V16Si16As15Te in P4mm by DFT (r2SCAN) => formation energy -0.4 eV/atom
Mo6Ni3GaN2 in C2 by DFT (r2SCAN) => formation energy -0.3 eV/atom
La4GaTe3 in Cmmm by r²SCAN+rVV10 => formation energy -1.6 eV/atom
Zr2MoC3 in C2/m by DFT (r2SCAN) => formation energy -0.6 eV/atom